Computed values

crystal; system; functional; result
gaseous In(SH)⁻; doublet, anion of: (sulfanyl)indium; ωB97X-D3(BJ); In-S distance 2.569 Å
gaseous In(SH)2⁻; singlet, anion of: bis(sulfanyl)indium; ωB97X-D3(BJ); "In-S distance (center to ligand) 2.566 Å; S-In-S angle 92 degrees"
gaseous InS⁺; triplet, cation of: indium monosulfide; ωB97X-D3(BJ); In-S distance 3.020 Å
gaseous In(SH)2; name: bis(sulfanyl)indium; ωB97X-D3(BJ); "In-S distance (center to ligand) 2.399 Å; S-In-S angle 115 degrees"
gaseous In(SH)⁺; doublet, cation of: (sulfanyl)indium; ωB97X-D3(BJ); In-S distance 2.429 Å
gaseous InS⁻; singlet, anion of: indium monosulfide; ωB97X-D3(BJ); In-S distance 2.292 Å